First-principles data

According to DFT-r2SCAN, tetragonal Au7Mn (space group #139) has an ε″ (interband, 3 eV) of 9.2 and an ε″ (interband, 5 eV) of 5.2.
According to DFT-r2SCAN, tetragonal Fe2HoB2 (space group #139) has an ε″ (interband, 3 eV) of 14 and an ε″ (interband, 5 eV) of 8.1.
At the DFT-r2SCAN level, orthorhombic Pt3Pd3Ge2 (space group #47) shows an ε″ (interband, 0.5 eV) of 19, an ε″ (interband, 0.75 eV) of 22, an ε″ (interband, 1 eV) of 25, an ε″ (interband, 1.25 eV) of 28, an ε″ (interband, 1.5 eV) of 29 and an ε″ (interband, 2 eV) of 44.
At the DFT-r2SCAN level, monoclinic Ga4Ni2La3 (space group #12) shows an ε″ (interband, 3 eV) of 14 and an ε″ (interband, 5 eV) of 7.5.
According to DFT-r2SCAN, tetragonal ZnCo4V3 (space group #123) has an ε″ (interband, 0.5 eV) of 58, an ε″ (interband, 0.75 eV) of 34, an ε″ (interband, 1 eV) of 26, an ε″ (interband, 1.25 eV) of 25, an ε″ (interband, 1.5 eV) of 29 and an ε″ (interband, 2 eV) of 37.
According to DFT-r2SCAN, orthorhombic AlGa2Pd (space group #63) has an ε″ (interband, 3 eV) of 17 and an ε″ (interband, 5 eV) of 6.7.
At the DFT-r2SCAN level, monoclinic Bi2PtRh (space group #6) shows an ε″ (interband, 3 eV) of 16 and an ε″ (interband, 5 eV) of 8.5.
According to DFT-r2SCAN, hexagonal Al3Hf2Mg (space group #194) has an ε″ (interband, 0.5 eV) of 54, an ε″ (interband, 0.75 eV) of 36, an ε″ (interband, 1 eV) of 29, an ε″ (interband, 1.25 eV) of 29, an ε″ (interband, 1.5 eV) of 29 and an ε″ (interband, 2 eV) of 27.
According to r²SCAN+rVV10, monoclinic La6AsS5 (space group #12) has an ε″ (interband, 0.5 eV) of 6.7, an ε″ (interband, 0.75 eV) of 2.7, an ε″ (interband, 1 eV) of 1.9, an ε″ (interband, 1.25 eV) of 1.4, an ε″ (interband, 1.5 eV) of 1.1 and an ε″ (interband, 2 eV) of 1.4.
At the DFT-r2SCAN level, orthorhombic AlAgMg2 (space group #63) shows an ε″ (interband, 3 eV) of 8.1 and an ε″ (interband, 5 eV) of 1.7.
According to DFT-r2SCAN, Sr2Cu3As4 (space group P-4m2) has an ε″ (interband, 3 eV) of 12 and an ε″ (interband, 5 eV) of 9.7.
According to DFT-r2SCAN, hexagonal CuRhY (space group #187) has an ε″ (interband, 0.5 eV) of 30, an ε″ (interband, 0.75 eV) of 28, an ε″ (interband, 1 eV) of 37, an ε″ (interband, 1.25 eV) of 23, an ε″ (interband, 1.5 eV) of 21 and an ε″ (interband, 2 eV) of 26.
According to DFT-r2SCAN, tetragonal CoMn3 (space group #123) has an ε″ (interband, 3 eV) of 18 and an ε″ (interband, 5 eV) of 6.9.
At the DFT-r2SCAN level, monoclinic InMg2Si (space group #11) shows an ε″ (interband, 0.5 eV) of 30, an ε″ (interband, 0.75 eV) of 27, an ε″ (interband, 1 eV) of 34, an ε″ (interband, 1.25 eV) of 34, an ε″ (interband, 1.5 eV) of 28 and an ε″ (interband, 2 eV) of 34.
According to DFT-r2SCAN, rhombohedral GaIn2Pd4Sr (space group #166) has an ε″ (interband, 0.5 eV) of 59, an ε″ (interband, 0.75 eV) of 22, an ε″ (interband, 1 eV) of 20, an ε″ (interband, 1.25 eV) of 15, an ε″ (interband, 1.5 eV) of 11 and an ε″ (interband, 2 eV) of 9.2.
At the DFT-r2SCAN level, orthorhombic Al2InMg8 (space group #44) shows an ε″ (interband, 3 eV) of 6.7 and an ε″ (interband, 5 eV) of 1.1.
At the DFT-r2SCAN level, orthorhombic dititanium carbide (Ti2C) (space group #62) shows an ε″ (interband, 0.5 eV) of 47, an ε″ (interband, 0.75 eV) of 41, an ε″ (interband, 1 eV) of 26, an ε″ (interband, 1.25 eV) of 22, an ε″ (interband, 1.5 eV) of 15 and an ε″ (interband, 2 eV) of 12.
At the DFT-r2SCAN level, Zr5O2N (space group C2/c) shows an ε″ (interband, 0.5 eV) of 50, an ε″ (interband, 0.75 eV) of 37, an ε″ (interband, 1 eV) of 27, an ε″ (interband, 1.25 eV) of 21, an ε″ (interband, 1.5 eV) of 23 and an ε″ (interband, 2 eV) of 17.
According to DFT-r2SCAN, orthorhombic Zn4CuCa (space group #51) has an ε″ (interband, 0.5 eV) of 100, an ε″ (interband, 0.75 eV) of 59, an ε″ (interband, 1 eV) of 37, an ε″ (interband, 1.25 eV) of 28, an ε″ (interband, 1.5 eV) of 21 and an ε″ (interband, 2 eV) of 15.
According to DFT-r2SCAN, tetragonal Al2AuRhLa (space group #129) has an ε″ (interband, 3 eV) of 9.7 and an ε″ (interband, 5 eV) of 6.7.
According to DFT-r2SCAN, L12 In3Sc has an ε″ (interband, 3 eV) of 13 and an ε″ (interband, 5 eV) of 7.3.
At the DFT-r2SCAN level, trigonal Na3SrB2O6 (space group #164) shows an ε″ (interband, 0.5 eV) of 0.00, an ε″ (interband, 0.75 eV) of 0.00, an ε″ (interband, 1 eV) of 0.27, an ε″ (interband, 1.25 eV) of 2.7, an ε″ (interband, 1.5 eV) of 1.5 and an ε″ (interband, 2 eV) of 0.34.
According to DFT-r2SCAN, tetragonal IrMgLaSi2 (space group #119) has an ε″ (interband, 3 eV) of 13 and an ε″ (interband, 5 eV) of 9.3.
According to DFT-r2SCAN, SrIrAs (space group P213) has an ε″ (interband, 3 eV) of 11 and an ε″ (interband, 5 eV) of 5.1.
At the DFT-r2SCAN level, tetragonal ZnPd4Mg3 (space group #139) shows an ε″ (interband, 3 eV) of 6.7 and an ε″ (interband, 5 eV) of 4.6.
At the r²SCAN+rVV10 level, Sc3Sb2Te (space group Immm) shows an ε″ (interband, 0.5 eV) of 2.4, an ε″ (interband, 0.75 eV) of 5.1, an ε″ (interband, 1 eV) of 7.8, an ε″ (interband, 1.25 eV) of 8.6, an ε″ (interband, 1.5 eV) of 9.2 and an ε″ (interband, 2 eV) of 10.
At the DFT-r2SCAN level, BaYPd4In2 (space group P-6m2) shows an ε″ (interband, 0.5 eV) of 77, an ε″ (interband, 0.75 eV) of 40, an ε″ (interband, 1 eV) of 20, an ε″ (interband, 1.25 eV) of 11, an ε″ (interband, 1.5 eV) of 9.5 and an ε″ (interband, 2 eV) of 8.7.
According to DFT-r2SCAN, Ni4CuAl5 (space group P4/mmm) has an ε″ (interband, 3 eV) of 9.5 and an ε″ (interband, 5 eV) of 9.1.
At the DFT-r2SCAN level, monoclinic Zn2Cu3La2 (space group #12) shows an ε″ (interband, 3 eV) of 7.7 and an ε″ (interband, 5 eV) of 6.4.
At the DFT-r2SCAN level, ScAuAl2 (space group Cmcm) shows an ε″ (interband, 3 eV) of 15 and an ε″ (interband, 5 eV) of 10.
At the DFT-r2SCAN level, orthorhombic Zn5Pt (space group #65) shows an ε″ (interband, 3 eV) of 10 and an ε″ (interband, 5 eV) of 6.6.
According to DFT-r2SCAN, rhombohedral In2Pd2Mg3 (space group #166) has an ε″ (interband, 0.5 eV) of 40, an ε″ (interband, 0.75 eV) of 24, an ε″ (interband, 1 eV) of 22, an ε″ (interband, 1.25 eV) of 24, an ε″ (interband, 1.5 eV) of 16 and an ε″ (interband, 2 eV) of 20.